DFT results

r2SCAN-D4//ωB97X-D3(BJ) run on H⁺ ejection from gaseous CH2=CHCN under electron impact (products: CH2CCN + H⁺ + 2 e⁻), parent molecule: acrylonitrile finished: thermochemical onset at 0 K = 17.73 eV
B2GP-PLYP-D3(BJ)//ωB97X-D3(BJ) run on reaction CoBr3(g) + e⁻ → CoBr2(g) + Br⁻(g) (remark: not checked against measurements) finished: thermochemical onset at 0 K = -1.93 eV
r2SCAN-D4//ωB97X-D3(BJ) run on gas-phase dissociative electron attachment e⁻ + BMe2(AsH3) → BMe2⁻ + AsH3 (remark: not checked against measurements; the neutral has a lower form) finished: thermochemical onset at 0 K = 0.70 eV
r2SCAN-D4//ωB97X-D3(BJ) run on reaction AlFBr(g) + e⁻ → AlBr⁺(g) + F(g) + 2e⁻ (remark: not checked against measurements) finished: thermochemical onset at 0 K = 13.72 eV